Within WC, SrHfO3 (space group Imma, orthorhombic) (+1.5% biaxial strain in the (001) plane) is found to have an atomic volume of 14 A^3/atom.
Ag5In4Sn (space group Cm, monoclinic) was studied in PET-OMat-S (machine-learned potential) (remark: doubtful: it relaxed to a cell whose proportions differ from the given one's by over 8%), where its atomic volume equals 22 A^3/atom.
Sr2Mn2ZnBi3 (space group I4mm) was studied in GGA-PBEsol, where its atomic volume equals 27 A^3/atom.
Within GGA-PBEsol, ZrCrN2 (space group P4/mmm, tetragonal) (+2.25% biaxial strain in the (001) plane) is found to have an atomic volume of 11 A^3/atom.